DFT results

A sheet of CuSnO2 (space group P4mm) (1 layer) was studied in rev-vdW-DF2 (remark: doubtful), where its workfunction equals 5.07 eV.

Within DFT (PBEsol), the (100) face of WIrO4 (space group No. 65) (13.1 Å film) is found to have a workfunction of 5.65 eV.

A (110)-oriented slab of RuTi (about 9 Å thick, with Nb for the outermost Ti) was studied in DFT (PBE), where its workfunction equals 4.49 eV.

As measured, NbC (Fm-3m) has a work function of 3.8 eV. Within DFT (PBE), the (110) face of NbC (space group No. 216) (5.1 Å film) is found to have a workfunction of 3.90 eV.

The (101) face of Sm2O2Te (space group No. 139) (7.5 Å film) was studied in DFT (PBEsol), where its workfunction equals 3.23 eV.

When Te (P3121) is measured, the work function is 4.7 eV (contact potential). The (0001) face of Te (space group No. 152) (11.9 Å film) was studied in HSEsol (remark: doubtful: the step to a band edge, which was taken from another method's bands, may not hold here), where its workfunction equals 5.87 eV.

Within rev-vdW-DF2, a freestanding sheet of Ta2PdS6 (space group No. 12) (2 layers) is found to have a workfunction of 5.55 eV.

Within DFT-LDA, a freestanding sheet of HfSeTe (space group No. 156) (4 layers) (remark: doubtful) is found to have a workfunction of 5.15 eV.